When the reaction CH3CH2OH* → CH3CHOH* + H* on Mo(110) precovered with 8.9 Cl per nm² (1.12 nm² cell) is calculated with harmonic transition-state theory on rev-vdW-DF2 (remark: this method missed its lab check on clean surfaces' barriers; the layer rearranges into a higher form than its reference, and a lower one may exist; only an estimate, as no saddle converged), the log10 of the forward rate constant in s⁻¹ at 200 °C is -2.1, the log10 of the forward rate constant in s⁻¹ at 300 °C is 0.1, the log10 of the forward rate constant in s⁻¹ at 400 °C is 1.6 and the log10 of the reactive sticking coefficient at 300 °C, neglecting site blocking by the layer is -13.4.